Computed values

crystal	space group	method	result
SrPt3Ge	#63	r²SCAN	unscreened plasma frequency 2.76 eV; Fermi velocity vF (rms) 5.14 ×10⁵ m/s; ρλ 35.8 ×10⁻¹⁶ Ω m²; ωp,min 2.45 eV; highest plasma frequency ωp in any direction 3.02 eV; resistivity–mean free path product along the best axis 28.7 ×10⁻¹⁶ Ω m²
Bi4B6O15	C2/c	r²SCAN	ΔE_hull 1 meV atom⁻¹; cohesive energy of the solid 5.67 eV atom⁻¹; density 7.35 g/cc; formation energy with SOC -2.033 eV atom⁻¹
La6P2TeS3	#12	r2SCAN+rVV10	average Bader volume of La 22.9 Å³; average Bader volume of P 32.3 Å³; average Bader volume of Te 38.5 Å³; average Bader volume of S 29.4 Å³
CaAu6Sn2	#123	r²SCAN	formation energy per atom -0.22 eV atom⁻¹